First-principles data

compound, system, method, remark, result
the gas-phase dissociation OiPr → Me2CO + H, parent molecule: isopropoxyl radical, r2SCAN-D4//ωB97X-D3(BJ), not checked against measurements, dissociation energy at 0 K 0.58 eV
hydrogenated amorphous silicon carbon nitride (SiCN:H) with 39 at.% H (model composition Si₃₆N₂₂C₂₈H₅₄), "reaction Si-C + H2 → Si-H + H-C of one molecule with one Si-C bond, at one 1.92 Å bond picked for a low transition state, with the attacked Si bonded to 2 N and 2 C, and the leaving C to 1 H and 3 Si at angles of 93°, 102° and 146° to the bond, before the molecule comes", r2SCAN+rVV10, the glass is a bond-switching model, Bader charge on the attacked Si atom 2.87 e; Bader charge q(C) of the leaving atom -2.11 e